Crystal & Symmetry & System & Theory & Remark & Result & experiment \\
\hline
tetragonal CuTbSb2(1 0 0) surface & P4/nmm & 4.3 Å film & PBEsol+SOC & - & surface formation energy 0.84 J/m2 & - \\
orthorhombic NiPtFe5Mn & Amm2 & - & PBEsol & - & mean atomic volume 11.9 Å³ per atom & - \\
Ni3GeSi2 & - & slab cut parallel to the (001) plane, about 8 Å thick ({101} on the underlying tetragonal axes), with Pd for the outermost Ni & HSE12s & - & E_vac − EF 4.43 eV & - \\
trigonal Cd4Se3Te & P3m1 & neutral Cd on the Te site (site 1 of 2), 48-atom cell & r²SCAN & doubtful: the moment doesn't fit the electron count, so bands are partly filled on this k-mesh & net spin magnetic moment per cell 1.556 μB; maximum spin magnetic moment on a single atom 0.170 μB & - \\
rhombohedral Pt3SrBa3(0001) surface & R-3 & 12.0 Å film & SG4 & - & average DOS within approximately ±0.2 eV of the Fermi level 0.485 states/eV per atom & - \\
rhombohedral InTi3N & R-3m & Se substitutional on N, 1 in 7 & LDA & doubtful & net spin magnetic moment per cell 0.001 μB; maximum spin magnetic moment on a single atom 0.000 μB & - \\
monoclinic GaAu6Mg5 & C2/m & neutral Au vacancy (next to 6 Au, 2 Ga and 6 Mg), 24-atom cell & PBEsol & doubtful & average DOS within approximately ±0.4 eV of the Fermi level 0.331 states/eV per atom & - \\
monoclinic Zn2SrCs2Se4(0 1 0) surface & C2/m & 6.3 Å film & WC & - & ionisation energy 3.51 eV & - \\
rhombohedral NiI3 & R-3 & - & r2SCAN+D3(BJ) & - & unit cell dimension a 6.689 angstrom; c lattice constant 19.75 angstrom; D_calc 5.719 g/cm³; avg. NN distance rNN 2.652 angstrom; average interlayer spacing 6.585 angstrom & - \\
Au5Zn2 & C2/c & (001) surface, 11.0 Å film & r2SCAN+SOC & - & average DOS within approximately ±0.2 eV of the Fermi level 0.283 states/eV per atom & - \\
Zr4S7Se & Cm & sheet, 1 layer & LDA & - & average electron effective mass 0.41 m_0 & - \\
rhombohedral GaIr2Ca3 & R-3c & Li substitutional on Ga, 1 in 4 & MS1 & doubtful: it includes the strain energy of another functional's geometry & substitution energy 1.88 eV & - \\
triclinic Sb6SeS5 & P1 & - & OFR2 & doubtful: it includes the strain energy of another functional's geometry & energy of mixing ΔE_mix (reference states: SbSe and SbS, both in space group Imm2) 2.487 meV atom⁻¹ & - \\
monoclinic Co16NbTi & C2/m & - & PBEsol+DMFT & - & largest paramagnetic-state d-shell local moment at long times 0.645 μB; largest instantaneous d-shell moment m_inst 1.739 μB; m*/m_band 2.013 & - \\
CaPd4Ga6 & P-6m2 & - & OFR2 & - & average DOS within approximately ±0.4 eV of the Fermi level 0.347 states/eV per atom & - \\
orthorhombic ZrSSe & Pmn21 & Te substitutional on S (site 2 of 2), 6.25% Te & HSE06+D3(BJ) & - & computed largest spacing between adjacent energy levels near the Fermi level 1.046 eV; computed E_LUMO − E_HOMO 1.046 eV & ZrSSe (P-3m1): band gap 1.46 eV (single crystal, n-type, approximate) \\